Calculated properties

Q: What does r2SCAN give for the (001) face of rubidium hafnium tantalum nitride RbHf4Ta2N9 in P-1, triclinic?
A: The γ_surf is 0.29 J/m².

Task: estimate the ensemble Monte Carlo (on r2SCAN's valleys corrected by HSE06) result for the beryllium gold oxide BeAu2O4 in P4/nmm, tetragonal (bands: hse06, direction: fastest, kelvin: 300, field: 100, length: 50).
Answer: Monte Carlo electron mobility along the field 220 cm2/V·s

Q: What does r2SCAN give for the copper nickel gallium telluride Cu4NiGa3Te8 in P2, monoclinic?
A: The maximum on-site magnetic moment is 0.78 μB, the magnetic polarization J is 0.00 T, the absolute value of the spin polarization at EF is 0.00 % and the magnetic energy difference ΔE = E_other − EFM (lowest-energy other order) is -37 meV per magnetic atom.

Task: estimate the r2SCAN result for the magnesium palladium boride Mg2Pd6B in Fm-3m, cubic.
Answer: mean atomic volume 14.5 A^3/atom

Q: What does the study of a defect (r2SCAN, against HSE06's band edges) give for Cr incorporated on the Y sublattice (Cr(Y)) in yttrium bismuth oxide YBiO4 in P2/c, monoclinic?
A: The defect formation energy for a midgap Fermi level, minimized over the allowed atomic chemical potentials is 2.43 eV.

Q: What does the study of doping limits (r2SCAN, against HSE06's band edges) give for the lithium silver indium sulfide Li3AgIn4S8 in P-4, tetragonal?
A: The p-type doping limit above the VBM is 0.61 eV, the upper limit of the Fermi level under n-type doping, measured down from the CBM is 0.35 eV and the lower of the n-type and p-type doping limits is 0.35 eV.

Task: estimate the PBEsol result for vanadium disilicide in Cmcm, orthorhombic.
Answer: mass per unit volume 4.66 g cm⁻³, signed distance to the hull of all other phases (positive above) 200 meV/atom and density of states at the Fermi level 0.55 per eV per atom
When VSi2 (hexagonal, P6222) is measured, the density is 4.7 g/cm³.

Q: What does HSE06 give for K4Au2Se in I4/mmm?
A: The calculated minimum direct energy gap is 1.67 eV and the bandgap calculated with spin–orbit coupling (SOC) is 1.44 eV.

Q: What does the study of doping limits (r2SCAN, against HSE06's band edges) give for NdYZn2As2O2 in R3m, rhombohedral?
A: The p-type doping limit above the VBM is -0.72 eV.

Q: What does r2SCAN give for interstitial O in Sr2Zn3O5 in Immm (remark: may include the filling of a band)?
A: The Eb of one added O atom is 0.26 eV.

Task: estimate the r2SCAN result for the (112) face of CaIr2Al2 intermetallic in I4/mmm, tetragonal.
Answer: E_vac − EF 4.18 eV

Task: estimate the r2SCAN result for ScMn2Co2Ni2SnSb2 in I-4m2, tetragonal.
Answer: mean atomic volume 16.1 A^3/atom

Q: What does G₀W₀@r2SCAN give for NaGaO2 in Pna21 (start: r²SCAN)?
A: The lowest direct Eg^QP (G0W0 from r2SCAN) is 5.79 eV and the G₀W₀/r²SCAN gap difference Eg(direct) − Eg(fundamental) is 0.00 eV.

Task: estimate the r2SCAN result for the uranium nickel phosphide UNi2P2 in I4/mmm, tetragonal (NM calculation).
Answer: formation energy -0.77 eV atom⁻¹

Task: estimate the the study of doping limits (r2SCAN, against HSE06's band edges) result for alpha-elemental boron.
Answer: upper limit of the Fermi level under n-type doping, measured down from the CBM -0.37 eV and p-type doping limit above the VBM -1.08 eV

Task: estimate the r2SCAN result for CaLa4ThO8(NO3)2 in P-1.
Answer: magnetic moment per atom 0.00 μ_B/atom

Q: What does r2SCAN+rVV10 give for LiTlMg2Zn4S8 in P-42m, tetragonal?
A: The calculated band gap Eg is 2.05 eV.

Task: estimate the r2SCAN+rVV10 result for VO2F·H2O in P1, triclinic.
Answer: mean atomic volume 9.2 A^3/atom

Q: What does r2SCAN give for the cesium tin fluoride Cs2SnF4 in I4/mmm, tetragonal?
A: The mean atomic volume is 23.8 A^3/atom.

Task: estimate the r2SCAN result for TiSi39C40 in Pm, monoclinic.
Answer: formation energy -0.29 eV atom⁻¹

Task: estimate the the study of a defect (r2SCAN+rVV10, against HSE06's band edges, with one trapped carrier's self-interaction removed) result for Pb incorporated on the Bi sublattice (Pb(Bi)) in La3Bi5O8I4Br4 in Cmm2, orthorhombic.
Answer: defect formation energy for a midgap Fermi level, minimized over the allowed atomic chemical potentials 0.27 eV

Q: What does r2SCAN+rVV10 give for W3Te2S4 in C2, monoclinic?
A: The mean atomic volume is 21.0 A^3/atom.

Q: What does r2SCAN+rVV10 give for Bi3Cu4O4S4 in I4/mmm?
A: The formation energy is -0.72 eV atom⁻¹.

Q: What does r2SCAN give for the (001) β-molybdenum digermanide surface (slab: large)?
A: The r2SCAN-calculated carbon adsorption energy ΔE_C is 2.39 eV, the r2SCAN-calculated oxygen adsorption energy ΔE_O is 0.58 eV and the carbon adsorption energy minus oxygen adsorption energy with the r2SCAN meta-GGA functional is 1.81 eV.

Q: What does r2SCAN give for Ba8Ca2V6O25 in P3?
A: The mass per unit volume is 4.53 g cm⁻³, the signed distance to the hull of all other phases (positive above) is 37 meV/atom and the cohesive energy is 6.02 eV atom⁻¹.

Task: estimate the r2SCAN result for Sc2TaCO2 in P63/mmc, hexagonal.
Answer: magnetic moment per atom 0.00 μ_B/atom

Q: What does r2SCAN+rVV10 give for the cesium lanthanum telluride CsLa3Te4 in R-3m, rhombohedral?
A: The compression modulus is 39 GPa.

Q: What does r2SCAN+rVV10 give for bismuth disulfide in C2/m, monoclinic?
A: The mean atomic volume is 24.0 A^3/atom.

Q: What does r2SCAN+rVV10 give for Heusler Ru2HfSn in Fm-3m?
A: The compression modulus is 224 GPa.

Task: estimate the r2SCAN result for the scandium nitride Sc2N in I4/m, tetragonal.
Answer: magnetic moment per atom 0.00 μ_B/atom

Q: What does r2SCAN give for the nickel titanium sulfide NiTi2S4 in C2/m, monoclinic?
A: The mean atomic volume is 16.3 A^3/atom.

Task: estimate the G0W0 with spin-orbit coupling result for the lead palladium chromium oxide Pb7PdCr8O32 in P1, triclinic.
Answer: calculated band gap Eg 3.08 eV